Simulation summary

We ran rMS-RPBEl on Sn substituting for Bi in FeBi2 [I4/mcm] (1 in 16) (remark: doubtful: it includes the strain energy of another functional's geometry) and found that its substitution energy E$_{sub}$ is -0.3 eV.

We ran r2SCAN+rVV10 on a Pt$_\text{Ta}$ center in tantalum(IV) sulfide (TaS$_2$) [R$\bar{3}$m, #166] (25% Pt) and found that its a-axis length is 3.410 Å, its c lattice constant is 35.41 Å, its mean dopant–neighbour distance over the 6 closest atoms is 2.364 Å and its relative change in mean atomic volume is 0.691 %.

When Mn substituting for Cu in Ag5Cu [P-3m1] (1 in 4) is calculated with r2SCAN+rVV10, the density of states within about 0.4 eV of the Fermi energy is 0.281 states/eV per atom, the spin polarisation near the Fermi level is -13.38 %, the total magnetic moment per cell is 4.549 μB and the largest local magnetic moment (spin contribution) is 4.398 μB.

We ran r²SCAN on a neutral Au vacancy (next to 3 Au and 11 Nb) in Nb13Au3 [Amm2] (32-atom cell, Nb-rich) and found that its E$_f$ is 2.2 eV.

We ran PET-OMat-S (machine-learned potential) on MgScAu$_2$Si$_2$ [P$\bar{6}$m2, #187] and found that its B$_0$ is 97 GPa.

We ran rVV10+SOC on a 2D form of MnSnS$_4$ [P2/m, #10] (1 layer) and found that its largest local magnetic moment (spin contribution) is 2.904 μB and its maximum on-site orbital magnetic moment (absolute value) is 0.002 μB.

We ran HSE on the Co$_2$Ni$_7$ (11$\bar{2}$0) surface [P$\bar{3}$1m, #162] (8.5 Å film) (remark: doubtful: the run may have ended in a false, metastable or unconverged electronic or spin state) and found that its total magnetic moment per atom is 1.1 μB per atom.

When a B$_\text{i}^{0}$ center in Ag$_4$Al$_3$ [P1, #1] (28-atom cell, Al-rich) is calculated with r²SCAN, the E$_f$ is 1.1 eV.

When a Sn$_\text{Co}$ center in CoNb$_3$S$_6$ [P6$_3$22, #182] (1 in 4) is calculated with GGA-PBEsol, the density of states within about 0.4 eV of the Fermi energy is 0.432 states/eV per atom.

We ran rVV10 on C$_{14}$N$_2$H$_6$SeS [P1, #1] and found that its formation energy per atom is 0.0 eV atom⁻¹.

When the (100) surface of Ti5AlSn2 [I4/mcm] (10.5 Å film) is calculated with r2SCAN+D3(BJ)-ATM, the density of states within about 0.2 eV of the Fermi energy is 1.288 states/eV per atom.

We ran GGA-PBEsol on the (0001) surface of Fe2Al [P-3m1] (7.6 Å film) and found that its total magnetic moment per atom is 1.4 μB per atom.

When a Bi$_\text{Se}$ center in CsPSSe$_2$ [Immm, #71] (1 in 16) is calculated with TASK, the total magnetic moment per cell is 0.999 μB and the largest local magnetic moment (spin contribution) is 0.453 μB.

We ran GGA-PBEsol on the (100) surface of YRh3P [I4mm] (7.9 Å film) and found that its density of states within about 0.2 eV of the Fermi energy is 0.576 states/eV per atom.

We ran GGA-PBEsol on molybdenum(VI) oxide (MoO$_3$) [Cc, #9] and found that its average nearest-neighbor distance around Mo (CN = 3) is 1.765 Å.

When Pd substituting for P (site 4 of 4) in beta-ZnP2 [P21/c] (6.25% Pd) is calculated with TASK (remark: doubtful), the total magnetic moment per cell is 0.333 μB and the largest local magnetic moment (spin contribution) is 0.080 μB.

When a V$_\text{Cu}^{0}$ center (8-fold site) in ZrCu$_5$ [P6/mmm, #191] (36-atom cell) is calculated with r²SCAN, the density of states within about 0.4 eV of the Fermi energy is 0.615 states/eV per atom.

When NiIn$_2$ [Fddd, #70] is calculated with PET-OMat-S (machine-learned potential), the B$_0$ is 78 GPa.

When CaCo$_2$N$_2$ [I4/mcm, #140] is calculated with r2SCAN+rVV10, the volume per atom is 13 A^3/atom.

When BaAlInPo$_4$ [I222, #23] is calculated with BEEF-vdW, the volume per atom is 41 A^3/atom.

When Cu$_4$ZnCdPb$_2$Te$_8$ [Amm2, #38] is calculated with GGA-PBEsol, the calculated bandgap energy is 0.0 eV.

We ran r2SCAN+SOC on IrRhNiAl$_3$ [P3m1, #156] and found that its density of states within about 0.4 eV of the Fermi energy is 0.479 states/eV per atom.

When the (10-11) surface of Co4Pd [P-3m1] (8.8 Å film) is calculated with LDA, the density of states within about 0.2 eV of the Fermi energy is 1.100 states/eV per atom, the spin polarisation near the Fermi level is -70.03 % and the largest local magnetic moment (spin contribution) is 1.913 μB.

We ran HSE on ScRhCuAl [F$\bar{4}$3m, #216] (remark: doubtful: it includes the strain energy of another functional's geometry) and found that its formation energy per atom is -0.8 eV atom⁻¹.

When a Hg$_\text{Ca}^{0}$ center in Ca$_2$HgBr$_6$ [C2/m, #12] (27-atom cell) is calculated with r2SCAN+D3(BJ), the average outward movement of the atoms coordinating the defect site is -0.043 Å and the maximum host-atom displacement is 0.083 Å.

When the Ti$_2$In$_2$N (10$\bar{1}$1) surface [R$\bar{3}$m, #166] (10.8 Å film) is calculated with r²SCAN, the average nearest-neighbor distance is 2.398 Å, the height difference between the highest and lowest nuclei in the film is 10.28 Å and the closest atom–atom distance is 1.999 Å.

We ran r²SCAN on a thin film exposing the (010) face of InPd$_4$Sb$_3$ (about 11 Å thick (on the ordered crystal's own axes), with Bi for the outermost Sb) (remark: doubtful) and found that its density of states within about 0.2 eV of the Fermi energy is 0.481 states/eV per atom.

When skutterudite iridium triarsenide is calculated with HLE17, the calculated HOMO-LUMO gap is 0.000 eV.

We ran GGA-PBEsol on a Nb$_\text{Al}$ center in B2 rhodium aluminide (1 in 16) and found that its substitution energy E$_{sub}$ is 2.2 eV.

When a 2D form of HfZrS$_4$ [C2/c, #15] (1 layer) is calculated with r2SCAN+D3(BJ)+SOC, the valence band maximum below the vacuum level is 6.7 eV.

We ran HSE on the Sr$_2$CaMg$_3$ (110) surface [P4/mmm, #123] (8.6 Å film) and found that its vacuum work function is 2.9 eV.

We ran PBEsol+D3 on SrLaAgS$_2$Te [Cmcm, #63] and found that its calculated largest eigenvalue gap in the neighborhood of the Fermi level is 1.075 eV and its calculated HOMO-LUMO gap is 1.075 eV.